Computed values

pair of neutral Fe and Tl atoms in vacuum, lowest electronic state found, unrestricted calculation | scalar-relativistic r2SCAN (remark: spin-contaminated, so the true ground state's may differ) | net number of unpaired electrons at 2 Å: 3 | net number of unpaired electrons at 2.2 Å: 3 | net number of unpaired electrons at 2.4 Å: 3